We ran r²SCAN+rVV10 on Ba2AgSe3 [Cmcm] and found that its average volume per atom is 30.9 A^3/atom. When Sr2PtAuN [P4/mmm] is calculated with DFT (r2SCAN), the average volume per atom is 22.3 A^3/atom.